{"formula": "F-terminated α-quartz SiO2(0001) (9.7 F/nm²)", "case": "etch step (*O)SiF3 + HCl(g) → *OH + SiClF3(g) (HCl breaking the last Si-O back bond; once the site has reacted with 1 HF), cell area 1.44 nm²", "xc": "rev-vdW-DF2//r²SCAN+rVV10", "remark": "not checked against measurements", "ΔE_ads prior to reaction (< 0 when bound) [eV]": -0.18, "reaction energy ΔEr (free reactants → free products) [eV]": 0.30, "reaction energy before product desorption (relative to isolated reactants) [eV]": -0.06, "desorption energy E_des of the volatile product [eV]": 0.36}
{"formula": "(2×1)-reconstructed Si(100) carrying one F on every dimer atom", "case": "etch step F2(g) → F (on a further Si and a further Si) + F (on the site's own Si), with the surface's Si-Si parted (the first reaction of F2 near the Si-Ge back bond of (*Ge)2SiF2; once the site has reacted with 1 F2; Ge in place of three of the site's Si neighbours), 1.18 nm² supercell", "xc": "HSE06-D3(BJ)//r²SCAN+rVV10", "remark": "not checked against measurements", "ΔE_ads before reaction (negative if bound) [eV]": -0.04, "reaction energy ΔEr from the isolated reactants to the product [eV]": -5.81}
{"formula": "H-covered 4H-SiC(0001) with bilayer steps", "case": "reaction SiH4(g) + H* → SiH3* + H2(g) (exchange with a surface group; the molecule's Si atom gives one of its own H atoms to the leaving group, and takes the surface's) at a surface C atom at a step's edge, 2.62 nm² cell", "xc": "ωB97M-V//r²SCAN+rVV10", "remark": "not checked against measurements", "adsorption energy of the reactant before it reacts (negative values mean binding) [eV]": -0.25, "net reaction energy including product desorption, from separated reactants to separated products [eV]": 0.33, "energy of the adsorbed products relative to the separated reactants, before desorption [eV]": 0.29, "energy of desorption of the gaseous product [eV]": 0.03}
{"formula": "β-Si3N4(0001) with 6.0 NH2 and 6.0 NH per nm²", "case": "etch step (*N)2(*NH)SiF + COF2(g) → (*N)2SiF2 + *NH(COF) (COF2 breaking the Si-N back bond (to *NH)), 1.50 nm² cell", "xc": "RPBE//r²SCAN+rVV10", "remark": "not checked against measurements", "ΔE_ads before reaction (negative if bound) [eV]": 0.04, "reaction energy ΔEr from the isolated reactants to the product [eV]": 2.89}
{"formula": "clean Ge(001)-2×1, strained by −1.5% in its plane", "case": "reaction SiHCl3(g) → SiHCl2* + Cl* (dissociative adsorption; the two halves go to the two atoms of one dimer) at whichever two nearby dimer atoms give the lowest path (bare Ge and bare Ge), 2.48 nm² cell", "xc": "RPBE//r²SCAN+rVV10", "remark": "not checked against measurements", "adsorption energy of the reactant before it reacts (negative values mean binding) [eV]": 0.17, "overall reaction energy, from the separated reactants to the product [eV]": -0.62}
{"formula": "H-passivated Si(001)-2×1", "case": "reaction Si2Cl6(g) + H* → SiCl3* + SiHCl3(g) (exchange with a surface group; the two bonds swap partners) at a surface Ge atom next to Si, cell area 2.36 nm²", "xc": "HSE06-D3(BJ)//r²SCAN+rVV10", "remark": "not checked against measurements", "ΔE_ads of the pre-reaction complex (negative when bound) [eV]": -0.68, "reaction energy after byproduct desorption, relative to the separated reactants [eV]": -0.79, "reaction energy ΔEr before product desorption, referenced to the separated reactants [eV]": -1.22, "volatile by-product desorption energy [eV]": 0.43}
{"formula": "adsorbate-free rutile-type TiO2(110)", "case": "etch step SF4(g) → F (on 1 Ti) + SF3 (on 1 O) (SF4 breaking its S-F bond), 1.15 nm² supercell", "xc": "RPBE//r²SCAN+rVV10", "remark": "not checked against measurements; sensitive to the slab's thickness", "ΔE_ads before reaction (negative if bound) [eV]": 0.18, "reaction energy ΔEr from the isolated reactants to the product [eV]": -0.54}
{"formula": "hydroxylated MgO(111), with 13.1 bridging OH per nm²", "case": "reaction OH* + CF3COOH → O2CCF3* + H2O (surface group's replacement), 0.91 nm² cell", "xc": "RPBE//r²SCAN+rVV10", "remark": "not checked against measurements", "adsorption energy of the reactant before it reacts (negative values mean binding) [eV]": 0.19, "net reaction energy including product desorption, from separated reactants to separated products [eV]": -0.25, "energy of the adsorbed products relative to the separated reactants, before desorption [eV]": -0.46, "energy of desorption of the gaseous product [eV]": 0.21}
{"formula": "bare amorphous HfO2", "case": "ligand transfer O* + NbF5 → O-NbF4* + F*, which hands F to a top Hf atom (originally bonded to 5 O), 1.19 nm² cell", "xc": "HSE06-D3(BJ)//r²SCAN+rVV10", "remark": "not checked against measurements; a ligand has nearly transferred in the adsorbed state; one patch of a glass that a learned potential made", "ΔE_ads before reaction (negative if bound) [eV]": -3.52}